[GGA-PBEsol] Bi2Mg (001) surface (C2/m, #12), slab thickness = 8.6 Å: mean distance to the nearest neighbour = 3.069 Å, distance between the film's outermost nuclei = 6.302 Å, shortest distance between two atoms = 3.037 Å